Calculations on CaRu$_2$Ge$_2$ (space group I4/mmm) with GGA-PBE yield a theoretical density of 6.98 g/cm³, an energy relative to competing phases of -123 meV/atom, a cohesive energy (E$_{coh}$) of 5.07 eV atom⁻¹ and a DOS at E$_F$ of 0.46 per eV per atom.
With r2SCAN meta-GGA, we obtain for NaSr$_2$Zn$_2$N$_3$ (space group I4/mmm) a theoretical density of 4.24 g/cm³, an energy relative to competing phases of 40 meV/atom and a cohesive energy (E$_{coh}$) of 3.20 eV atom⁻¹.
With r2SCAN+rVV10, we obtain for K$_2$Ta$_3$Re$_3$Se$_6$ (space group P-6) a theoretical density of 8.56 g/cm³, an energy relative to competing phases of 164 meV/atom and a cohesive energy (E$_{coh}$) of 5.54 eV atom⁻¹.
Calculations on rutile osmium dioxide with GGA-PBE yield a theoretical density of 11.33 g/cm³, an energy relative to competing phases of 2 meV/atom, a cohesive energy (E$_{coh}$) of 5.78 eV atom⁻¹ and a DOS at E$_F$ of 0.47 per eV per atom. Experiment gives it a density of 11.37 g/cm³ (tetragonal, 294 K) and a cohesive energy of 5.47 eV per atom (heats of formation).
With rev-vdW-DF2, we obtain for SnP$_2$Se$_6$ (space group R3) a theoretical density of 4.68 g/cm³ and an energy relative to competing phases of 6 meV/atom.
Calculations on Ir$_2$CdB$_2$ (space group Fddd) with GGA-PBE yield a theoretical density of 12.16 g/cm³, a cohesive energy (E$_{coh}$) of 5.78 eV atom⁻¹ and a DOS at E$_F$ of 0.14 per eV per atom.
Calculations on cubic Laves phase GdCo$_2$ with r2SCAN meta-GGA yield a theoretical density of 9.75 g/cm³, a cohesive energy (E$_{coh}$) of 4.57 eV atom⁻¹ and a DOS at E$_F$ of 1.01 per eV per atom. Experimentally, GdCo2 (Fd-3m) has a density of 9.6 g/cm³.
With r2SCAN meta-GGA, we obtain for ordered TiNiGe$_{0.5}$Si$_{0.5}$ (space group P2$_1$/m) a theoretical density of 6.52 g/cm³, an energy relative to competing phases of 23 meV/atom, a cohesive energy (E$_{coh}$) of 5.32 eV atom⁻¹ and a DOS at E$_F$ of 0.12 per eV per atom.
With r2SCAN+rVV10, we obtain for NaAlS2 (space group R-3m) a theoretical density of 2.68 g/cm³, an energy relative to competing phases of 17 meV/atom and a cohesive energy (E$_{coh}$) of 4.15 eV atom⁻¹.
With r2SCAN meta-GGA, we obtain for GdBiO$_3$ (space group P3m1) a theoretical density of 9.22 g/cm³ and a cohesive energy (E$_{coh}$) of 5.41 eV atom⁻¹.
With r2SCAN meta-GGA, we obtain for LiCo$_6$Ge$_6$ (space group P6/mmm) a theoretical density of 8.06 g/cm³, an energy relative to competing phases of 19 meV/atom, a cohesive energy (E$_{coh}$) of 4.21 eV atom⁻¹ and a DOS at E$_F$ of 0.49 per eV per atom. In experiments on LiCo6Ge6 (P6/mmm), the density is 7.67 g/cm³.
Calculations on Rb$_2$Ba$_2$(O$_2$)$_3$ (space group I2$_1$3) with r2SCAN meta-GGA yield a theoretical density of 5.04 g/cm³, an energy relative to competing phases of 69 meV/atom and a cohesive energy (E$_{coh}$) of 3.90 eV atom⁻¹.